Crystal; Symmetry; Functional; Result
Pd7Ge; Fm-3m; r²SCAN; "Pd 4d partial density of states at the Fermi level per eV per Pd atom 1.26; Ge 4s partial density of states at the Fermi level per eV per Ge atom 0.15; Ge 4p partial density of states at the Fermi level per eV per Ge atom 0.13"
LaMg8Al4; I4/mmm; r²SCAN; "La 5d partial density of states at the Fermi level per eV per La atom 0.81; La 4f partial density of states at the Fermi level per eV per La atom 0.15; Al 3p partial density of states at the Fermi level per eV per Al atom 0.40"
La4Rh2Pd; I-42d; r²SCAN; "La 5d partial density of states at the Fermi level per eV per La atom 0.22; La 4f partial density of states at the Fermi level per eV per La atom 0.026; Rh 4d partial density of states at the Fermi level per eV per Rh atom 0.059; Pd 4d partial density of states at the Fermi level per eV per Pd atom 0.032"
Sc2ZrSe; Cmcm; r²SCAN; "Sc 3d partial density of states at the Fermi level per eV per Sc atom 1.04; Zr 4d partial density of states at the Fermi level per eV per Zr atom 0.73; Se 4p partial density of states at the Fermi level per eV per Se atom 0.051"
Zr3PdGa3; C2/m; r²SCAN; "Zr 4d partial density of states at the Fermi level per eV per Zr atom 0.94; Pd 4d partial density of states at the Fermi level per eV per Pd atom 0.26; Ga 4s partial density of states at the Fermi level per eV per Ga atom 0.012; Ga 4p partial density of states at the Fermi level per eV per Ga atom 0.21"
Ag2TeS; C2; r²SCAN; "Ag 4d partial density of states at the Fermi level per eV per Ag atom 0.13; Te 5s partial density of states at the Fermi level per eV per Te atom 0.013; Te 5p partial density of states at the Fermi level per eV per Te atom 0.62; S 3p partial density of states at the Fermi level per eV per S atom 0.38"
Au5Sn; Cmmm; r²SCAN; "Au 5d partial density of states at the Fermi level per eV per Au atom 0.084; Sn 5s partial density of states at the Fermi level per eV per Sn atom 0.12; Sn 5p partial density of states at the Fermi level per eV per Sn atom 0.47"
Cs3Ag2LaF9; P-3m1; r²SCAN; "Ag 4d partial density of states at the Fermi level per eV per Ag atom 1.00; La 5d partial density of states at the Fermi level per eV per La atom 0.018; La 4f partial density of states at the Fermi level per eV per La atom 0.010; F 2p partial density of states at the Fermi level per eV per F atom 0.12"
Pd5Bi6; Immm; r²SCAN; "Pd 4d partial density of states at the Fermi level per eV per Pd atom 0.24; Bi 6s partial density of states at the Fermi level per eV per Bi atom 0.048; Bi 6p partial density of states at the Fermi level per eV per Bi atom 0.47"
Ba11Bi10; I4/mmm; r²SCAN+rVV10; "Ba 5d partial density of states at the Fermi level per eV per Ba atom 0.093; Bi 6s partial density of states at the Fermi level per eV per Bi atom 0.012; Bi 6p partial density of states at the Fermi level per eV per Bi atom 0.28"
Pd6SiAs2; P-62m; r²SCAN; "Pd 4d partial density of states at the Fermi level per eV per Pd atom 0.33; Si 3p partial density of states at the Fermi level per eV per Si atom 0.21; As 4s partial density of states at the Fermi level per eV per As atom 0.15; As 4p partial density of states at the Fermi level per eV per As atom 0.60"
Sc4MgPd2Zn; R-3m; r²SCAN; "Sc 3d partial density of states at the Fermi level per eV per Sc atom 0.78; Pd 4d partial density of states at the Fermi level per eV per Pd atom 0.17; Zn 3d partial density of states at the Fermi level per eV per Zn atom 0.013"